Simulation summary

| Crystal | Symmetry | Method | Formation enthalpy [eV per atom] |
|---|---|---|---|
| CuZn2MnSe4 | I-42m | r²SCAN | -0.7 |